Simulation summary

PBEsol on HSE06 geometries gives Nb incorporated on the Hf sublattice neighboring Ba incorporated on the Hf sublattice in baddeleyite-type HfO₂ (charge 0, spin 1/2, about C1 symmetry, nucleus: Nb with 7 O at 1.82 to 2.28 Å, part of the defect, 4.68 Å from the atom with the most spin) (remark: transition-metal guests' couplings missed their lab check; this charge is never the stable one) an A_iso(⁹³Nb) of -0.48 MHz and an axial part (A∥ − A_iso)/2 of the niobium-93 hyperfine tensor of 0.19 MHz.